Calculated properties

PBEsol predicts that Zn diffusion along the Σ5 (310)[001] symmetric tilt grain boundary in fcc Cu (remark: the same calculation in r2SCAN missed its lab check) has a migration barrier of the pair of substitutional Zn and a vacancy on Cu sites (along [001]) of 0.68 eV, a migration barrier of the pair of substitutional Zn and a vacancy on Cu sites (along [1-30]) of 0.78 eV and a migration barrier of the Zn interstitial or interstitialcy (along [001]) of 0.50 eV.